Simulation summary

With ωB97M-V with measured sublimation enthalpies and rev-vdW-DF2's formation energy of the solid, we obtain for the reaction Ni(CH2CHCH2)Cp(g) + SiH3CH3(g) → NiSi(s) + 9/5 CpH(g) + 13/5 H2(g) (remark: this method missed its lab check) an enthalpy of reaction at 298 K of -1.14 eV.
Calculations on the reaction Ni(dmap)2(g) + 2 SiH4(g) → NiSi2(s) + 2 CH3N(CH3)CH2C(CH3)O(g) + 5 H2(g) (dmap: 1-dimethylamino-2-propoxide) with CCSD(T) with measured sublimation enthalpies and rev-vdW-DF2's formation energy of the solid yield an enthalpy of reaction at 298 K of -0.17 eV.
With ωB97M(2) with measured sublimation enthalpies, we obtain for the reaction IrCp(CO)2(g) + 11/8 O2(g) → Ir(s) + 3/4 CpH(g) + 5/4 CO2(g) + 2 CO(g) + 1/4 H2O(g) (remark: the same calculation in ωB97M-V missed its lab check) an enthalpy of reaction at 298 K of -4.41 eV.
Calculations on the reaction 3 Ir(C2H4)2Cp(g) + 1/2 Si2Cl6(g) + 3 H2(g) → Ir3Si(s) + 3 CpH(g) + 6 C2H4(g) + 3 HCl(g) with ωB97M(2) with measured sublimation enthalpies and rev-vdW-DF2's formation energy of the solid (remark: the same calculation in ωB97M-V missed its lab check) yield an enthalpy of reaction at 298 K of 3.33 eV.
With ωB97M(2) with measured sublimation enthalpies, we obtain for tungsten deposition via W(CO)6(g) → W(s) + 6 CO(g) (remark: the same calculation in ωB97M-V missed its lab check) an enthalpy of reaction at 298 K of 3.42 eV.
Calculations on the reaction MoOCl4(g) + 5 BH3(g) → Mo(s) + 4 BH2Cl(g) + BH2OH(g) + 2 H2(g) with ωB97M(2) with measured sublimation enthalpies (remark: the same calculation in ωB97M-V missed its lab check) yield an enthalpy of reaction at 298 K of -5.33 eV.
Calculations on the reaction Ru(CO)4(g) → Ru(s) + 4 CO(g) with CCSD(T) with measured sublimation enthalpies yield an enthalpy of reaction at 298 K of 0.55 eV.
Calculations on the reaction Rh(MeCp)(chd)(g) → Rh(s) + chd(g) + cyclo[C(CH2)CHCHCHCH](g) + 1/2 H2(g) (chd: 1,3-cyclohexadiene) with ωB97M-V with measured sublimation enthalpies (remark: this method missed its lab check) yield an enthalpy of reaction at 298 K of 0.86 eV.
Calculations on the reaction RuH2(PF3)4(g) + 18 AlH3(N(CH3)3)(g) → RuAl6(s) + 12 AlH2F(g) + 18 N(CH3)3(g) + 10 H2(g) + 4 PH3(g) with CCSD(T) with measured sublimation enthalpies and rev-vdW-DF2's formation energy of the solid yield an enthalpy of reaction at 298 K of 1.29 eV.
Calculations on the reaction [NiCl2]2(g) + 8 SiHCl3(g) → Ni2Si(s) + 7 SiCl4(g) + 4 H2(g) with ωB97M-V with measured sublimation enthalpies and rev-vdW-DF2's formation energy of the solid (remark: this method missed its lab check) yield an enthalpy of reaction at 298 K of -5.84 eV.
With ωB97M-V with measured sublimation enthalpies and rev-vdW-DF2's formation energy of the solid, we obtain for the reaction Cu(hfac)2(g) + 4 AlH3(N(CH3)3)(g) → CuAl2(s) + 2 AlH2(hfac)(g) + 4 N(CH3)3(g) + 4 H2(g) (hfac: hexafluoroacetylacetonate) (remark: this method missed its lab check) an enthalpy of reaction at 298 K of -2.87 eV.
Calculations on the reaction 2 Co(acac)2(g) + 1/2 Si2Cl6(g) + 31/2 H2(g) → Co2Si(s) + 10 C2H4(g) + 3 HCl(g) + 8 H2O(g) (acac: acetylacetonate) with ωB97M(2) with measured sublimation enthalpies and rev-vdW-DF2's formation energy of the solid (remark: the same calculation in ωB97M-V missed its lab check) yield an enthalpy of reaction at 298 K of 2.28 eV.